{"compound": "tetragonal AuPd2V", "space_group": "P4/mmm", "method": "HISS", "calculated electronic band gap [eV]": 0.00}